Calculated properties

Zn-doped GaP (F-43m, 3.9×10²⁰ cm⁻³, 1.56% of Ga sites substituted) (neutral dopants arranged periodically, fixed undoped r2SCAN cell, without spin-orbit interaction) was studied in LAK on r2SCAN geometries (remark: not checked against measurements), where its relative band velocity at E_F (doped/undoped, with the dopant-array band-folding correction) equals 0.96, its fraction of spectral weight remaining in the unfolded band at the Fermi surface (FS) equals 92 %, its projection of the band onto Zn atoms at the Fermi surface equals 2.2 % and its Fermi-surface band character from the original atom on the dopant site, before substitution equals 0.4 %.

Within LAK on r2SCAN geometries, α-Ga2O3 (R-3c) with 1.56 % of the Ga atoms substituted by W, i.e. 6.5×10²⁰ W per cm³ (neutral dopants arranged periodically, fixed undoped r2SCAN cell, without spin-orbit interaction) (remark: not checked against measurements) is found to have a conduction electron group velocity as a fraction of the undoped band's at the filling level for one electron per dopant atom, corrected for folding by the dopant superlattice of 0.99, a Bloch character of the unfolded conduction band at the filling level for one electron per dopant atom of 99 %, a fraction of conduction-band weight on tungsten at the level one electron per dopant would fill to of 0.3 % and a contribution of the replaced host atom to the conduction band before doping, at the Fermi level for one electron per dopant of 0.9 %.

Within DFT (r2SCAN), cubic SrTiO3 (Pm-3m) with Ce on 3.7% of the Ti sites (6.2×10²⁰ cm⁻³) (periodic array of neutral dopants, at the undoped r2SCAN lattice, no spin-orbit coupling) (remark: not checked against measurements; forms that distort the whole host were lower) is found to have a conduction electron group velocity as a fraction of the undoped band's at the filling level for one electron per dopant atom, corrected for folding by the dopant superlattice of 1.01, a Bloch character of the unfolded conduction band at the filling level for one electron per dopant atom of 75 %, a fraction of conduction-band weight on cerium at the level one electron per dopant would fill to of 0.2 % and a contribution of the replaced host atom to the conduction band before doping, at the Fermi level for one electron per dopant of 3.6 %.

Within LAK on r2SCAN geometries, Si3Ge:Ga (P-4m2, [Ga] = 2.5×10²⁰ cm⁻³, 0.694% of Si sites) (ordered (non-random) alloy, ordered array of neutral dopants, site adjacent to 2 Si and 2 Ge atoms, undoped-host r2SCAN cell, site point group C2v, SOC off) (remark: not checked against measurements; another form is close in energy, and other methods may prefer it) is found to have a relative band velocity at E_F (doped/undoped, with the dopant-array band-folding correction) of 0.97, a fraction of spectral weight remaining in the unfolded band at the Fermi surface (FS) of 92 %, a projection of the band onto Ga atoms at the Fermi surface of 2.7 % and a Fermi-surface band character from the original atom on the dopant site, before substitution of 0.5 %.